formula; space group; functional; remark; result
ordered Zr₀.₅Ti₀.₅; Pmmn, no. 59; r²SCAN; the magnetic order is undecided; "maximum magnetic moment on an individual atom 0.55 μB; magnetisation μ0M 0.00 T; abs((N_↑ − N_↓)/(N_↑ + N_↓)) at EF 0.00 %; FM stabilisation energy against the most favourable competing order -3.2 meV per magnetic atom"
gallium tin selenide Ga₂SnSe₃; R3m, no. 160; r2SCAN+rVV10; -; "calculated density 5.08 g/cm3; decomposition energy (negative if stable) 43 meV atom⁻¹; cohesive energy per atom 3.51 eV/atom"